Computed values

r²SCAN+rVV10 gives Os (0001)/TaN (001) (rock salt structure) an interfacial separation of 2.26 Å.
r²SCAN+rVV10 predicts that Pd (001)/CaF2 (111) (fluorite type) has an interfacial separation of 2.39 Å.